According to DFT-r2SCAN, Sn2GeSiO8 (Cmmm) has a calculated widest gap near the Fermi level of 2.168 eV and a calculated gap between filled and empty levels of 2.168 eV.
According to vdW-DF-cx, trigonal Se6 Sn1 Ta1 Zr1 (No. 156) (remark: doubtful) has a density of states within about 0.4 eV of the Fermi level of 0.277 states/eV per atom.